Calculated properties

clean Mo(110), surface Mo atom (bonded to 10 Mo, and to S of the adsorbate; level with the adsorbate-free surface's top heavy atom; one of 2 alike) beside intact adsorbed BuSH, adsorbed at a surface density of 0.89 × 10¹⁴ per cm² | r2SCAN+rVV10 (remark: at best metastable, as a reacted form is lower) | smallest bond length d(Mo–Mo) 2.68 Å | maximum Mo–Mo bond length 3.17 Å | distance from surface Mo to the bonded S atom of the adsorbate 2.42 Å